Calculated properties

We ran r²SCAN+rVV10 on the band of the antisymmetric Mo-Cl stretch of Cl bonded to Mo (one mode per cell) at the reacting site after the step MoO2Cl2 → MoOCl2* + O* on Pt(111) with no preadsorbed species (lateral cell size 1.1 nm²) (remark: such values missed their lab check in r2SCAN+rVV10; the product may have lower forms) and found that its harmonic frequency is 380 cm⁻¹. When the hydrogen interstitial adjacent to nitrogen on the oxygen site in Cu₂O (red copper oxide) [Pn3̄m, cubic] (charge 0, Cs symmetry, local vibrational mode: the 5th highest of 5, in a phonon gap) is calculated with r²SCAN (remark: its lab check passed, but had no case like this; the structure may be metastable in r2SCAN), the harmonic vibrational frequency is 492 cm⁻¹, the wavenumber ν̃ in the harmonic approximation for ²H on the defect's H site is 467 cm⁻¹ and the ν̃_harm (¹⁴N → ¹⁵N at the defect's N) is 481 cm⁻¹.